* Cd3HgSe4 in Pmn21: r²SCAN+rVV10 shear elastic modulus 13.5 GPa, modulus of elasticity 37.4 GPa, transverse contraction ratio 0.38, density 6.20 g/cm3, bulk modulus under hydrostatic loading 53.6 GPa, universal anisotropy index A^U 0.27
* LaAg7Zn5 in Imm2: DFT-r2SCAN (remark: metallic, and in good metals electrons carry most of the heat) K/μ 3.74, longitudinal sound velocity 3.76 km/s, vt 1.67 km/s, average speed of sound 1.89 km/s, Debye temperature θD 216 K, κph,min 0.59 W/m·K
* W5V4Ti in P4/mmm: DFT-r2SCAN ħω_p 6.46 eV, rms band velocity at the Fermi level 4.80 ×10⁵ m/s, ρλ 6.24 ×10⁻¹⁶ Ω m², plasma frequency along the direction where it is lowest 4.89 eV, largest intraband plasma frequency 7.12 eV, ρ0λ along the best axis 5.14 ×10⁻¹⁶ Ω m²
* Al3YGe3 in R-3: DFT-r2SCAN unscreened plasma energy of the conduction electrons 1.69 eV, minimum unscreened plasma energy over polarizations 1.48 eV, lowest-energy plasmon 15.26 eV, solar absorptance αs (opaque) 54 %, daylight transmission at 10 nm thickness 25 %, energy width ΔE of the hyperbolic window 0.00 eV
* Sn3PtLa2 in Cm: DFT-r2SCAN interband part of Im ε(ω) at a photon energy of 3 eV 15, interband part of Im ε(ω) at a photon energy of 5 eV 9.1
* Eu2SnS4 in Pbam: r²SCAN+rVV10 maximum spin moment within an atomic sphere 6.67 μB, ΔE (lowest non-altermagnetic order minus lowest altermagnetic order) -11 meV per magnetic atom
* Al2Zn6Cu in C2/m: DFT-r2SCAN Cu 3d partial density of states at the Fermi level per eV per Cu atom 0.067, Zn 3d partial density of states at the Fermi level per eV per Zn atom 0.007, Al 3p partial density of states at the Fermi level per eV per Al atom 0.23
* TiPaLi2Se4 in P2/m: DFT-HSE06 theoretical minimum direct band gap 0.51 eV
* Sr2H3Cl in P-3m1: r²SCAN shifted to the HSE06 gap refractive index extrapolated to infinite wavelength 1.92, optical dielectric constant 3.68, optical constant n at 589 nm 1.99, long-wavelength birefringence 0.065, refractive-index anisotropy at 589 nm 0.082, constringence 18
* Na3Y2ScSe6 in C2/m: r²SCAN+rVV10 avg. Bader charge (Na) 0.86 e, avg. Bader charge (Y) 1.96 e, avg. Bader charge (Sc) 1.83 e, avg. Bader charge (Se) -1.39 e
* TiAg3F9 in Cc: DFT-r2SCAN ⟨V_Bader⟩(Ag) 18.3 Å^3, ⟨V_Bader⟩(Ti) 6.5 Å^3, ⟨V_Bader⟩(F) 14.5 Å^3
* BiSn3Ta12 in Pmmm: DFT-r2SCAN avg. Bader charge (Ta) 0.29 e, avg. Bader charge (Sn) -0.85 e, avg. Bader charge (Bi) -0.95 e
* NiTl2AsF6 in P-1: r²SCAN+U Ni–F nearest-neighbor distance 1.97 Å, As–F nearest-neighbor distance 2.03 Å, Tl–F nearest-neighbor distance 2.61 Å
* AlPrSi2 in P-3m1: DFT-r2SCAN number of electrons in occupied 5d states per Pr atom 2.4, mean energy of the filled praseodymium 5d states measured from the Fermi level -2.71 eV, number of electrons in occupied 3p states per Al atom 1.9, mean energy of the filled aluminum 3p states measured from the Fermi level -4.92 eV, number of electrons in occupied 3p states per Si atom 3.0, mean energy of the filled silicon 3p states measured from the Fermi level -3.60 eV
* InCo8 in I4/mmm: DFT-r2SCAN avg. Bader charge (Co) -0.04 e, avg. Bader charge (In) 0.29 e
* Pd3V in P63/mmc: DFT-r2SCAN interband part of Im ε(ω) at a photon energy of 3 eV 18, interband part of Im ε(ω) at a photon energy of 5 eV 5.9